Task: estimate the PBEsol result for Ti3Mo2Pt (No. 123) (at 6 GPa).
Answer: V/N 14.9 Å³/atom

Q: What does HSE06 give for NbW3 (No. 71) (at 6 GPa)?
A: The V/N is 15.9 Å³/atom.

Task: estimate the PET-OMat-S (machine-learned potential) result for YScIn2N4 (R3m) (-1% uniaxial strain along [0001]).
Answer: V/N 13.0 Å³/atom

Q: What does vdW-DF-cx give for BaNiSn3 (I4mm) (-1% biaxial strain in the (001) plane)?
A: The V/N is 24.7 Å³/atom.

Q: What does r²SCAN-L give for SrMgIrGa (No. 160)?
A: The V/N is 23.5 Å³/atom.

Q: What does LDA give for ordered Cd0.2Hg0.8Se0.2Te0.8 (No. 160)?
A: The V/N is 32.5 Å³/atom.

Task: estimate the EAM (force field) result for WTa3 (Immm).
Answer: V/N 17.3 Å³/atom

Task: estimate the vdW-DF2 result for NaLiSrSiO4 (I-4) (-2% biaxial strain in the (001) plane).
Answer: V/N 12.5 Å³/atom

Q: What does r2SCAN give for SrCu2Sn2 (C2/m) (+1% uniaxial strain along [001])?
A: The V/N is 22.5 Å³/atom.

Task: estimate the AM05 result for Sr2GeO4 (No. 11).
Answer: V/N 16.0 Å³/atom

Q: What does PBEsol give for Y4Ru3In (No. 123)?
A: The V/N is 20.5 Å³/atom.

Task: estimate the r2SCAN result for RhAg4 (I4/m) (-1.2% uniaxial strain along [001]).
Answer: V/N 16.4 Å³/atom

Task: estimate the r2SCAN result for rock-salt CaSe (No. 225).
Answer: V/N 26.2 Å³/atom

Task: estimate the PBEsol result for Zn3SnS4 (No. 121).
Answer: V/N 22.1 Å³/atom

Q: What does r²SCAN+D4 give for CsNa2BiBr6 (R3) (+2.4% biaxial strain in the (0001) plane)?
A: The V/N is 35.7 Å³/atom.

Q: What does MACE-MPA-0 (machine-learned potential) give for Mg2ZrS3O (No. 8)?
A: The V/N is 21.4 Å³/atom.